Calculated properties

| Crystal | Case | Theory | Remark | Quadrupole coupling C_Q of ⁶⁷Zn [MHz] | Field-gradient asymmetry η |
|---|---|---|---|---|---|
| amorphous InGaZnO4 | Zn atom (bonded to 4 O; to 5 O without the defect; 3.73 Å from the defect) at interstitial H (charge -1; as H on metal; nearest metals Zn at 1.7 Å, In at 1.8 Å, Zn at 2.8 Å, In at 2.8 Å and Ga at 2.9 Å) | DFT-r2SCAN | such values missed their lab check; a learned potential made the glass; usually not the lowest form at this charge; the sign means little, as η is near 1 | -28.7 | 0.90 |